Calculated properties

Calculations on F_O in an amorphous-HfO$_2$ stack with TiN(001) electrodes on both sides (site in the amorphous HfO$_2$ film with 3 Hf bonds, 4.5 Å from the electrode's outermost plane at interface 1, 8.6×10¹³ cm⁻²) with HSE06 hybrid DFT (remark: one site in one model; includes a wider rearrangement of the stack; far spins add noise; not checked against measurements) yield a formation energy with the electron reservoir at the electrode Fermi level and F$_2$ and O$_2$ molecules as the atomic reservoirs of -0.68 eV.